DFT results

At the v2-sregTM level, AgMg5Rh [No. 123] shows an electronic density of states near the Fermi level (within about 0.4 eV) of 0.410 states/eV per atom.
At the r2SCAN+rVV10 level, Fe2GaO9Sr3 [No. 164] shows an electronic density of states near the Fermi level (within about 0.4 eV) of 0.138 states/eV per atom, a degree of spin polarisation around EF of 62.40 % and a maximum site-projected spin moment of 2.958 Bohr magnetons.